First-principles data

GGA-PBEsol predicts that CsK2P [Fm-3m] has an electron effective mass of 0.17 m_e.